formula	symmetry	system	theory	calculated energy gap [eV]
ordered Sb4Se0.5S2.5	C2/m, monoclinic	in the Bi8SeS5 lattice	r²SCAN+D3(BJ)	0.0